The reaction MoOCl4 → MoOCl3* + Cl* on aminated m-HfO$_{2}$(001) (3.8 μ-NH$_{2}$ and 3.8 μ-OH per nm²) (1.06 nm² cell) was studied in rev-vdW-DF2//r²SCAN+rVV10 (remark: r2SCAN+rVV10 missed its lab check on barriers; the saddle may be that of another motion; the slab has a lower form), where its activation barrier relative to the adsorbed state equals 0.06 eV and its energy of the transition state with respect to the separated reactants equals -0.89 eV.

Within rev-vdW-DF2//r²SCAN+rVV10, the reaction Ru(dmpd)* + H2 → RuH(dmpd)* + H* (with that H on an atom that held the fragment) on amorphous Si3N4 with 4.3 NH2 and 4.3 NH per nm², carrying the product of N-H* + Ru(dmpd)2 → N-Ru(dmpd)* + Hdmpd (1.16 nm² cell) (remark: not checked against measurements; its edge-sharing tetrahedra may be unusually reactive; one patch of a glass that a learned potential made; the precursor's own reaction is doubtful; the slab has a lower form) is found to have an activation barrier relative to the adsorbed state of 0.53 eV, an energy of the transition state with respect to the separated reactants of 0.43 eV and a reaction energy from the separated reactants to the adsorbed products of -0.23 eV.

Within optB88-vdW//r²SCAN+rVV10, the reaction SiC3H9* + Cl* → SiC2H6Cl* + CH3* at a full inhibitor layer of chlorotrimethylsilane (bound by SiMe3Cl → SiC3H9* + Cl*; 2.2 per nm²) on bare TiN(100) slab (1.78 nm² cell) (remark: r2SCAN+rVV10 missed its lab check on layers' densities and losses) is found to have an energy barrier of 0.95 eV.

The reaction C10H23Si* + H2O → C10H24OSi + H* at a full inhibitor layer of (dimethylamino)dimethyl(octyl)silane (bound by SiMe2(nOct)(NMe2) + H* → SiC10H23* + C2H7N; 2.8 per nm²) on a-SiO$_{2}$ slab with 4.1 surface OH per nm² (1.45 nm² cell) was studied in rev-vdW-DF2//r²SCAN+rVV10 (remark: r2SCAN+rVV10 missed its lab check on layers' densities and losses; one patch of a glass that a learned potential made; the reference surface relaxed to a lower form; the slab has a lower form), where its activation barrier relative to the adsorbed state equals 1.03 eV, its energy of the transition state with respect to the separated reactants equals 0.71 eV, its reaction energy from the separated reactants to the adsorbed products equals -0.23 eV, its reaction energy between isolated reactants and isolated products equals 1.00 eV and its energy cost of desorbing the volatile by-product equals 1.23 eV.

Within rev-vdW-DF2//r²SCAN+rVV10, the reaction O-H* + Ru(EtCp)2 → O-Ru(EtCp)* + EtCpH (Ru(EtCp)2 = bis(ethylcyclopentadienyl)ruthenium) on Si0.5Ge0.5(100), with OH on each dimer's Si and H on its Ge, on alternate sides of the row (1.22 nm² cell) (remark: r2SCAN+rVV10 missed its lab check on barriers; one random arrangement of the alloy) is found to have an activation barrier relative to the adsorbed state of 1.95 eV and an energy of the transition state with respect to the separated reactants of 1.05 eV.

Within rev-vdW-DF2//r²SCAN+rVV10, the reaction Ru(chd)(C6H5)* + H2 → RuH(C6H5)(chd·H)* on Cu2O(100) with 5.6 bridging OH per nm² (a model of copper's native oxide), carrying the product of Ru(C6H6)(chd) → C12H13Ru* + H* (by C-H scission, and then H2O leaves to the gas, taking the surface's OH with it) (1.43 nm² cell) (remark: not checked against measurements; a barrierless path may exist; a lower path may exist; the precursor's own reaction is doubtful) is found to have an activation barrier relative to the adsorbed state of 1.50 eV and an energy of the transition state with respect to the separated reactants of 1.41 eV.

Within r²SCAN+rVV10, the reaction Ru(C5H5)* + H2 → RuH(C5H5)* + H* (with that H on an atom that held the fragment) on amorphous Al2O3 with 7.2 OH per nm², carrying the product of O-H* + RuCp2 → O-Ru(C5H5)* + CpH (1.11 nm² cell) (remark: not checked against measurements; a bond of the adsorbed molecule is much longer than in the gas; one patch of a glass that a learned potential made; the slab has a lower form) is found to have an activation barrier relative to the adsorbed state of 1.04 eV.

The reaction Si-H* + MoOCl4 → Si-MoOCl3* + HCl on Si(100)-(2×1), with one NH2 and one H on each dimer, and every NH2 on the same side of the row (1.18 nm² cell) was studied in optB88-vdW//r²SCAN+rVV10 (remark: r2SCAN+rVV10 missed its lab check on barriers; an electron probably moves on adsorption), where its activation barrier relative to the adsorbed state equals 1.09 eV.